## MgZnHfO4 (Cm)
r²SCAN results
remark: doubtful: two programs disagree under PBEsol
refractive index at 193 nm: 2.466

## Hf2N2Se (Immm)
HSE06 results
remark: doubtful: two programs disagree under PBEsol
refractive index at 193 nm: 1.872

## H4NiO2I2 (Pmna), under 2.5 GPa pressure
HSE06 results
remark: doubtful
refractive index at 193 nm: 2.193

## Pd12AuSn3 (P4/mmm)
PBEsol results
remark: doubtful: two programs disagree under PBEsol
refractive index at 193 nm: 1.429

## PbN3Br (P2_1/m)
PBEsol results
refractive index at 193 nm: 1.411
extinction coefficient at 193 nm: 1.720
long-wavelength refractive index (mean over directions): 2.442

## LaPt4Si (Cmmm)
PBEsol results
remark: doubtful
refractive index at 193 nm: 1.692

## PbRhO3 (P6_3/mmc)
r²SCAN results
remark: doubtful: two programs disagree under PBEsol
refractive index at 193 nm: 1.606

## Au3Ge (Pmmn)
PBEsol results
remark: doubtful: two programs disagree under PBEsol
refractive index at 193 nm: 1.416